Computed values

hydroxylated monoclinic HfO2(-111), with 2.3 terminal OH and 2.3 bridging OH per nm², C atom (in C6H17HfN2; bonded to 3 H and N; one of 2 alike) of the adsorbed product of the step O-Hf(NEtMe)3* → O-HfH(NEtMe)2* + MeN=CHMe (earlier: Hf(NEtMe)4 binds at O-H and loses NEtMe as HNEtMe), coverage 0.76 per nm² by r2SCAN ΔSCF on r2SCAN+rVV10 geometries (remark: not checked against measurements; the product may have lower forms) -> carbon 1s core-electron binding-energy shift relative to C bonded to 3 H and N in gaseous Hf(NEtMe)4, averaged over 4 such atoms -0.25 eV, C 1s ΔE_i, initial-state part, relative to C bonded to 3 H and N in gaseous Hf(NEtMe)4, averaged over 4 such atoms 0.44 eV, final-state relaxation contribution to the C 1s BE shift with respect to C bonded to 3 H and N in the gas-phase tetrakis(ethylmethylamido)hafnium molecule, averaged over 4 such atoms -0.69 eV
amorphous Ga-Zn oxide (Ga:Zn = 1:1), H atom (neighbours Zn at 1.62 Å (which has 3 O), Zn at 1.69 Å (3 O); nearest O at 2.52 and 2.60 Å) at interstitial H (charge -1; as H on metal; nearest metals Zn at 1.6 Å, Zn at 1.7 Å, Ga at 3.2 Å, Ga at 3.2 Å and Ga at 3.5 Å) by DFT (r2SCAN) (remark: such values missed their lab check, which had only other elements; a learned potential made the glass; usually not the lowest form at this charge; includes a lasting rearrangement of the glass) -> C_Q (e²qQ/h) of ²H 0.087 MHz, asymmetry parameter of the nuclear quadrupole interaction 0.14
Co(CO)4 adsorbed on the CO-precovered (4.4 nm⁻²), Al/Co-terminated CoAl(110) surface, cell cross-section 0.91 nm^2 by rev-vdW-DF2 (remark: an adsorbed state may be short-lived; it may split as it lands) -> nearest-neighbor distance from adsorbate Co to surface Co 2.51 Å, closest Co(ads)–Al(surf) contact 2.73 Å, closest C(ads)–Co(surf) contact 1.79 Å, closest C(ads)–Al(surf) contact 2.32 Å, closest O(ads)–Al(surf) contact 2.03 Å, maximum Co–C bond distance in the adsorbate 2.10 Å
the gas-phase reaction Ru(C2H5)Cp(CO)2 + Si(OH)(OSiH3)3 → Ru(C2H5)(OH)(CO)2 + Si(OSiH3)3(cyclo[CHCHCHCHCH]), second reactant: a molecular model of a lone silanol; surface modeled: silica by PW6B95-D3(BJ)//ωB97X-D3(BJ) (remark: not checked against measurements; another of the model's groups binds in the highest saddle, which may lie too low) -> singlet TS enthalpy at 298 K with respect to the isolated reactants (step 2 of 2) 176.3 kJ/mol
Si dangling bond with two Si and one O back bonds near the Si(001)/HfSiO4 interface, 0.6 Å into the Si from interface 2, the lower (001) face of Si against HfSiO4, total charge 0, reaction: Si• + HCl → Si-Cl + H by LC-ωPBE (remark: one path at one site in one model; the released atom ends up bonded, not free; an end point may not be fully relaxed; not checked against measurements) -> ΔE_IS vs. DB⁰ + HCl(g) 0.82 eV
a shorted capacitor of polar (Pca21) Hf0.5Zr0.5O2 (001) between Zr(0001) electrodes, 8 cation planes thick, ordered alloy, hcp Zr strained to fit the film, abrupt single-domain model, polarization counted from cubic fluorite, polarized from bottom to top, with one O moved from the film's outermost layer into the electrode at the bottom interface, one per 79 Å², neutral cell, planes counted from the interface that the polarization points away from by r2SCAN+rVV10 (remark: not checked against measurements; the electrode is strained by up to 6.6%; an electrode reconstructed) -> LDOS at E_F (cation plane 1) 0.18 per eV per cation, LDOS at E_F (cation plane 2) 0.0094 per eV per cation, LDOS at E_F (cation plane 3) 0.00066 per eV per cation, LDOS at E_F (cation plane 4) 0.00011 per eV per cation, LDOS at E_F (cation plane 5) 0.00015 per eV per cation, LDOS at E_F (cation plane 6) 0.0017 per eV per cation
indium aluminum arsenide (InAl3As4) in P-43m, Ru substituting for Al (Ru_Al), alloy with an ordered atomic arrangement by hybrid DFT (HSE06) (remark: less sure for a partly filled d or f shell; a charge may not be stable) -> double acceptor level (-1/-2) above E_v 1.86 eV, double acceptor level (-1/-2) below E_c 0.29 eV
orthorhombic Hf0.5Zr0.5O2(100) on amorphous SiO2, O atom (bonded to 1 Si at 1.65 Å, 1 Zr at 2.07 Å and 1 Hf at 2.47 Å; 3.6 Å from the defect's centre; at the interface) at an O vacancy with added 2 H (charge +2; 0.7 Å into the amorphous SiO2 from the interface) in a stack by HSE06 ΔSCF (remark: atoms' shifts narrowly missed their lab check; one small model of the interface; the alloy is an ordered stand-in; includes a wider rearrangement of the stack) -> O 1s binding-energy shift relative to the defect-free orthorhombic Hf0.5Zr0.5O2 mean line 1.09 eV